Computed values

## MgVAsO6 (space group Cm, No. 8)
LDA results
remark: doubtful: it includes the strain energy of another functional's geometry
alloy formation enthalpy from the C2/m parent compounds MgV2O6 and MgAs2O6: -19.98 meV/atom